compound & symmetry & case & functional & adsorption energy of whole NH3 in RPBE [eV] \\
\hline
Sr2Sb & I4/mmm, #139 & (101)-oriented surface & RPBE & -0.60 \\
Cu4Tm3Ge4 & Immm, #71 & (121)-oriented surface & RPBE & -0.89 \\